Calculated properties

[harmonic transition-state theory on r2SCAN+rVV10//rev-vdW-DF2] (CH3)2NNH2* → N(CH3)2* + NH2* step on acac-precovered Rh(111) (1.9 acac nm⁻²), 1.57 nm² cell, acac: acetylacetonate (remark: the same calculation in rev-vdW-DF2 missed its lab check on clean surfaces' barriers; the slab's lower magnetic state isn't used; may be too fast, as any rise to the separated fragments isn't counted): log10(k1/s⁻¹), forward step, T = 200 °C = 9.0, log10(k1/s⁻¹), forward step, T = 300 °C = 10.1, log10(k1/s⁻¹), forward step, T = 400 °C = 10.9
[harmonic transition-state theory on optB88-vdW//rev-vdW-DF2] reaction Ru(cymene)(tmm)* → Ru(cymene)* + tmm* on Ru(0001) precovered with 5.0 H per nm², 1.59 nm² cell, cymene: p-cymene, tmm: trimethylenemethane (remark: the same calculation in rev-vdW-DF2 missed its lab check on clean surfaces' barriers; the search may have missed a lower arrangement of the layer; DFT didn't follow the whole path; may be too fast, as any rise to the separated fragments isn't counted): log10(k1/s⁻¹), forward step, T = 200 °C = 5.3, log10(k1/s⁻¹), forward step, T = 300 °C = 6.7, log10(k1/s⁻¹), forward step, T = 400 °C = 7.6
[harmonic transition-state theory on rev-vdW-DF2] dissociation of adsorbed Ir(CH2CH) into Ir* and CH2CH* on Ir(100) (remark: this method missed its lab check on barriers): log10(k1/s⁻¹), forward step, T = 200 °C = 8.8, log10(k1/s⁻¹), forward step, T = 300 °C = 9.5, log10(k1/s⁻¹), forward step, T = 400 °C = 10.0, log10(k_rev/s⁻¹) at 300 °C, per site at unit coverages = 6.8